Calculated properties

1. first activated complex in the wet oxidation of the Ge-Si bond of SiGe cluster Ge(OH)3-SiH3 by ClO⁻ in aqueous solution, 3 further explicit waters, etchant at 1 mol/L, multistep oxidation; at this point: Si-O forms: ωB97M-V/SMD//B3LYP-D4 Wiberg index of the scissile Ge–Si bond to the leaving group 0.87, q_IAO(central Ge) 1.30 e, charge of the departing Si atom in the intrinsic atomic orbital basis 0.45 e
2. β-Si3N4(0001) with 6.0 OH and 6.0 NH per nm², etch step (*N)2(*NH)SiF + HF(g) → (*N)2SiF2···*NH2 (HF adding across the Si-N back bond (to *NH), with a neighbouring group of the surface as the proton's relay), 1.50 nm² cell: HSE06-D3(BJ)//r2SCAN+rVV10 with a CCSD(T) cluster correction (remark: r2SCAN+rVV10 missed its lab check on barriers; the surface is metastable, as it has a lower form) barrier height ΔE‡ above the adsorbed pre-reaction complex 1.49 eV
3. V2AlC [P63/mmc], Cl trapped at a vacancy of Al, Cl next to 3 V: r2SCAN (remark: rough, from a coarse k-mesh) relaxation volume 6.1 Å³
4. amorphous In-Ga-Zn-O (In:Ga:Zn = 3:2:1), In atom (bonded to 6 O; 2.60 Å from the defect) at interstitial H (charge -1; as a hydroxyl; nearest metals In at 2.6 Å, Zn at 2.6 Å, In at 2.7 Å, Ga at 2.8 Å and Ga at 3.0 Å): r2SCAN (remark: not checked against measurements; a learned potential made the glass; it may ionize in a larger cell; metals trap two of the electrons, and in HSE06 such forms are almost never as stable as charge +1; without the cell's charged background, about 0.2 eV higher per unit of positive charge; with the core hole its sign may differ) ΔEB(In 1s, initial state) with respect to the pristine-film In average -0.08 eV, change in the atom's initial-state In 1s binding energy on introducing the defect -0.05 eV
5. reaction Cu(P(CH3)3)(acac)* → Cu(P(CH3)3)* + acac* on Al-terminated θ-CuAl2(001) precovered with 1.6 acac per nm², 1.83 nm² cell, acac: acetylacetonate: harmonic transition-state theory on RPBE//rev-vdW-DF2 (remark: the layer rearranges into a higher form than its reference, and a lower one may exist; any barrier to entering the layer is left out; only an estimate, as no saddle converged; may be too fast, as any rise to the separated fragments isn't counted) log10 of the reactive uptake coefficient at 300 °C, excluding site blocking by the layer -3.2
6. carbon substituting for oxygen together with added hydrogen near the amorphous Al2O3/amorphous InGaZnO4 interface, 1.2 Å into the amorphous InGaZnO4 from interface 1: HSE06 (remark: one site in one model; a metastable level; the glass itself may hold the carrier; the passivant doesn't stay bonded at the defect; includes a wider rearrangement of the stack; an unsure charge correction; its depth differs with its charge; this method missed its lab check) Et − Ev (+6/+5), a-InGaZnO4 0.85 eV
7. clean (001) surface of Si0.5Ge0.5, 2×1-reconstructed, band of the scissor of SiH2 bonded to two Si (mixed with the antisymmetric deformation of SiH3 bonded to Si; one mode per cell) at the reacting site after the step Si2H6(g) → Si2H5* + H* (at the two atoms of one dimer (bare Si and bare Si)), 2.5 nm² cell: PBEsol (remark: not checked against measurements; the product may have lower forms; rough, from few k-points) infrared intensity per cell, sum of the two in-plane polarizations 2.1 km/mol
8. amorphous GeS2, one HF molecule, at one cell's bottleneck, in a ring of 8 Ge and 8 S atoms, centred 2.41 Å from the nearest atom of the undisturbed glass, closest contact H to S 1.97 Å: rev-vdW-DF2 on r2SCAN+rVV10 geometries (remark: not checked against measurements; a learned potential made the glass) permeation activation energy EP (maximum along the most favorable pathway through the glass, measured from the free gas) 0.01 eV, migration barrier from the lowest-energy site to the highest saddle point on the most favorable path through the glass 0.43 eV
9. intermediate in the aqueous cleavage of the Si-N bond of SiH(OH)2-NHSiH3 (a cluster model of silicon nitride) by OH⁻ with N(CH3)4⁺, 3 further explicit waters, etchant at 1 mol/L, its parts already together, associative path; at this point: adduct: ωB97M-V/SMD//B3LYP-D4 Wiberg index of the scissile Si–N bond to the leaving group 0.73, q_IAO(central Si) 1.57 e, charge of the departing N atom in the intrinsic atomic orbital basis -1.18 e
10. the aqueous cleavage of the Si-Si bond of SiH(OSiH3)(SiH3)-SiH3 (a cluster model of silicon's native oxide) by OH⁻ with N(CH3)4⁺, 3 further explicit waters, etchant at 1 mol/L, its parts already together, associative path: LC-ωPBE-D3(BJ)/SMD//B3LYP-D4 (remark: this method missed its lab check; rough, as its top isn't a saddle) Gibbs free energy barrier at 25 °C (largest rise from the reactants or any preceding minimum) 27.5 kJ mol⁻¹, base-10 logarithm of the per-bond Eyring rate in s⁻¹ at 25 °C and a pre-associated etchant concentration of 1 mol L⁻¹ 8.0
11. baddeleyite-type HfO2, magnesium-nitrogen pair (Mg_{Hf}–N_{O}), charge 0, spin 1/2, on the O site with 3 Hf at a mean 2.08 Å, about C1 symmetry, nucleus: Hf with 6 O at 2.04 to 2.27 Å and 1 N at 2.24 Å, 2.24 Å from the atom with the most spin: HSE06 site spin magnetisation (Voronoi-cell integration) -0.004 electrons, s-projected spin magnetization within the atom's PAW sphere -0.001 electrons, spin-up minus spin-down p occupation in the atom's PAW sphere -0.001 electrons, d-projected spin magnetization within the atom's PAW sphere -0.005 electrons
12. 4H-CSi, beryllium-hydrogen pair (Be_{Si}–H_{i}), 4H polytype, charge -1, on the Si site with 4 C at 1.89 to 1.90 Å: r2SCAN (remark: such values missed their lab check) C 1s XPS binding energy shift from the pristine host (initial-state approximation, one atom 1.9 Å away from the defect center) -0.41 eV, C 1s core-electron binding energy shift ΔCEBE referenced to defect-free bulk (initial-state model, mean of 3 atoms at a distance of 2.0 Å from the defect centre) -1.17 eV, Si 2p core-electron binding energy shift ΔCEBE referenced to defect-free bulk (initial-state model, mean of 3 atoms at a distance of 2.9 Å from the defect centre) -0.42 eV, Si 2p XPS binding energy shift from the pristine host (initial-state approximation, one atom 3.0 Å away from the defect center) -0.53 eV, Si 2p core-electron binding energy shift ΔCEBE referenced to defect-free bulk (initial-state model, mean of 3 atoms at a distance of 3.1 Å from the defect centre) -0.53 eV, Si 2p core-electron binding energy shift ΔCEBE referenced to defect-free bulk (initial-state model, mean of 3 atoms at a distance of 3.3 Å from the defect centre) -0.53 eV
13. Cd-Se hydrolysis step in acidic wet etching of CdSe (modeled by the Cd(OH)(H2O)2-SeH cluster) with aqueous H3O⁺, 3 further explicit waters, etchant at 1 mol/L, hydrolysis: ωB97M-V/SMD//B3LYP-D4 (remark: this method missed its lab check; includes the metal's uptake of water; the metal may hold too few waters) free energy of the pre-reaction complex with respect to the isolated reactants at 25 °C -56.6 kJ mol⁻¹, ΔG of the product complex vs. separated reactants (25 °C) -14.8 kJ mol⁻¹
14. 2D heterojunction of monolayer HfSe2 and polar α-In2Se3-structured monolayer In2Te3, 2×2 on √3×√3 cells, rotated by 30°, the polar layer strained to fit, as the polar layer's dipole switches from away from HfSe2 to toward it: rev-vdW-DF2 (remark: not checked against measurements; rough, as the gap is nearly or fully closed) change in the electrostatic potential jump across the slab (upper minus lower vacuum) 1.329 V, ΔVBO (HfSe2 VBM − polar-layer VBM) -0.500 eV, shift in CB offset, HfSe2 edge minus polar-layer edge -0.504 eV, mean electrostatic potential shift Δφ at the atoms of HfSe2 minus that at the atoms of the polar layer 0.498 V
15. α-cristobalite SiO2(101) surface with 4.9 single silanol groups per nm², C atom (in C6H20HfN3O3Zr; bonded to 3 H and N; one of 6 alike) of the adsorbed product of the step Hf-O-H* + Zr(NMe2)4 → Hf-O-Zr(NMe2)3* + HNMe2 (earlier: HfCl4 binds at O-H and loses Cl as HCl, then H2O replaces the grafted group's Cl with OH, releasing HCl (three times)), coverage 0.61 per nm²: HSE06 ΔSCF on r2SCAN+rVV10 geometries (remark: not checked against measurements; the product may have lower forms) C 1s XPS binding-energy shift referenced to the 8-atom mean for C bonded to 3 H and N in gaseous Zr[N(CH3)2]4 -0.13 eV
16. Zr2Al2O7 in non-crystalline form, one Ar atom, at one cell's bottleneck, in a ring of 1 Al, 4 Zr and 5 O atoms, centred 1.73 Å from the nearest atom of the undisturbed glass, closest contact Ar to O 2.38 Å, at the transition state: r2SCAN+rVV10 (remark: a learned potential made the glass; bonds of the glass change; a lower path may be missing) net Bader charge of the argon atom -0.03 e, maximum atomic displacement of the glass 1.06 Å, E_strain (glass) 3.11 eV, locked-in strain energy following removal of the guest species 0.16 eV